TaNb₂Te₂Se₄ [P3m1] | r2SCAN+rVV10 | Bader volume averaged over Ta sites: 15.6 Å^3 | Bader volume averaged over Nb sites: 14.2 Å^3 | Bader volume averaged over Te sites: 32.8 Å^3 | Bader volume averaged over Se sites: 28.5 Å^3
Y4PdTe2Se [P2/m] | r2SCAN+rVV10 | Bader volume averaged over Y sites: 16.6 Å^3 | Bader volume averaged over Pd sites: 34.8 Å^3 | Bader volume averaged over Te sites: 40.0 Å^3 | Bader volume averaged over Se sites: 32.2 Å^3